A two-dimensional structure of ordered PbS<sub>0.5</sub>Se<sub>0.5</sub> was studied in PBE, where its ionisation energy equals 4.25 eV.
A two-dimensional structure of ZnSnBr<sub>6</sub> (strained +1% along both in-plane axes) was studied in RPBE+D3, where its ionisation energy equals 7.10 eV.
Within HSEsol, a two-dimensional structure of silicon diselenide (SiSe<sub>2</sub>) is found to have an ionisation energy of 6.23 eV.
A two-dimensional structure of lead bromide (PbBr<sub>2</sub>) (strained +2.4% along both in-plane axes) was studied in MS2, where its ionisation energy equals 7.09 eV.
A two-dimensional structure of PbSnO<sub>2</sub> was studied in MS2, where its ionisation energy equals 4.81 eV.
A two-dimensional structure of PbPS<sub>3</sub> was studied in r2SCAN, where its ionisation energy equals 6.32 eV.
Within PBEsol+SOC, a sheet of W2S3Se (remark: doubtful) is found to have an ionisation energy of 5.15 eV.
Within HSE06@PBE, a two-dimensional structure of BiSb<sub>3</sub>Se<sub>6</sub> is found to have an ionisation energy of 5.72 eV.
Within PBE, a sheet of Sb2Te2Se (+4% biaxial strain in its plane) is found to have an ionisation energy of 5.05 eV.
Within LDA, a two-dimensional structure of SnSSe (remark: doubtful) is found to have an ionisation energy of 6.01 eV.
A two-dimensional structure of germanium selenide (GeSe) was studied in PBEsol, where its ionisation energy equals 4.28 eV.
A two-dimensional structure of BiNbS<sub>2</sub>Se<sub>2</sub> was studied in PBEsol, where its ionisation energy equals 5.50 eV.